We ran r²SCAN on V6ON5 in No. 189 and found that its line resistivity at 8 nm linewidth and 300 K (square cross-section, r2SCAN) is 20.7 micro-ohm cm.
We ran r²SCAN on stage-1 LiC6 and found that its line resistivity at 8 nm linewidth and 300 K (square cross-section, r2SCAN) is 11.0 micro-ohm cm.